Computed values

Compound & Symmetry & Functional & Result \\
\hline
IrPt₅Ti₂ & Pbam & DFT (r2SCAN) & σ_abs/V for a small spherical nanoparticle in water at λ = 400–700 nm 5.8 μm²/μm³; σ_abs/V for a small spherical nanoparticle in water at λ = 700–1350 nm 2.8 μm²/μm³ \\
F₈Hg₂K & C2/m & r2SCAN+rVV10 & hole effective mass at 10 degrees from the direction perpendicular to the bc plane 5.4 m₀; mh* along b 28 m₀ \\
AlCuTi₆ & P6̄m2 & DFT (r2SCAN) & dNN(Ti–Ti) 2.75 Å; shortest Ti–Al distance 2.81 Å; shortest Ti–Cu distance 2.81 Å \\
Ba₂Mg₂Sb₃ & C2/m & r2SCAN+rVV10 & electron density-of-states effective mass 1.1 m₀; conduction-band effective DOS at 300 K 3.1e+19 cm⁻³; energy difference between the first and second conduction bands 0.33 eV; mh* 0.52 m₀; hole DOS effective mass 1.1 m₀; effective density of states for holes at T = 300 K 2.9e+19 cm⁻³ \\
AgEuF₆Rb₂ & P1̄ & DFT (r2SCAN) & opposite-spin valence band edge below the VBM 0.25 eV; energy separation between the spin-up and spin-down conduction band minima 3.22 eV \\
RbKSn2Br6 & R3 & r2SCAN+rVV10 & Vzz(Rb) 2.58 ×10²¹ V/m²; Rb quadrupolar asymmetry parameter ηQ 0.00; Rb quadrupolar coupling magnitude 8.33 MHz; highest-frequency Rb NQR line 4.17 MHz; Vzz(K) 0.95 ×10²¹ V/m²; K quadrupolar asymmetry parameter ηQ 0.00 \\
Sc2TaMn5B2 & P4/mbm & DFT (r2SCAN) & unscreened plasma frequency 3.03 eV; vF,rms 3.11 ×10⁵ m/s; electrical resistivity times electron MFP 18.9 ×10⁻¹⁶ Ω m²; lowest plasma frequency ωp 1.70 eV; maximum plasma frequency 4.67 eV; ρλ along the most favorable axis 8.72 ×10⁻¹⁶ Ω m² \\
K₃Sb & P6₃/mmc & r2SCAN+rVV10 & mean Bader atomic volume of potassium 27.8 Å3; mean Bader atomic volume of antimony 82.8 Å3 \\
BiLa₇S₅ & Cmcm & r2SCAN+rVV10 & Vzz(Bi) -25.3 ×10²¹ V/m²; Bi quadrupolar asymmetry parameter ηQ 0.21; Bi quadrupolar coupling magnitude 258 MHz; highest-frequency Bi NQR line 42.9 MHz \\
Au₂InRh & I4̄m2 & DFT (r2SCAN) & volume per atom 17.1 Å^3/atom \\
LaRhPdGe2 & P4/nmm & DFT (r2SCAN) & partial DOS of La 5d states at EF per eV and La atom 0.59; partial DOS of La 4f states at EF per eV and La atom 0.062; partial DOS of Rh 4d states at EF per eV and Rh atom 0.41; partial DOS of Pd 4d states at EF per eV and Pd atom 0.18; partial DOS of Ge 4s states at EF per eV and Ge atom 0.041; partial DOS of Ge 4p states at EF per eV and Ge atom 0.29 \\
AlBaCeS₄ & P2₁/m & hybrid DFT (HSE06) & calculated bandgap 2.61 eV \\